Calculated properties

When V_O with added N near the a-HfO2/a-SiO2 interface (z = 5.5 Å into amorphous HfO2, with z = 0 at interface 1) is calculated with HISS (remark: one site in one model; a metastable level in HSE06; includes a wider rearrangement of the stack; the same calculation in HSE06 missed its lab check), the +2/+1 trap level above the valence band edge of amorphous HfO2 is 2.82 eV.

We ran HSE06 on O vacancy near the amorphous HfO2/amorphous Al2O3 interface (z = 5.5 Å into amorphous HfO2, with z = 0 at interface 1) (remark: one site in one model; a metastable level; the glass itself may hold the carrier; a lower structure may be missing; this method missed its lab check) and found that its +2/+1 trap level above the valence band edge of amorphous HfO2 is 4.65 eV.